Calculations on Heusler HfPd2Sn (+1.6% biaxial strain in the (001) plane, other dimensions held) with BEEF-vdW yield a calculated electronic band gap of 0.00 eV.
With TM, we obtain for ScLaSi2 in #38 a mean atomic volume of 21.7 Å^3/atom.
Calculations on Sc2S2Se in #71 with DFT (LDA) yield a calculated smallest direct gap of 1.397 eV.
Calculations on Sc2NS in R-3m with DFT (r2SCAN) yield a mean atomic volume of 14.3 Å^3/atom.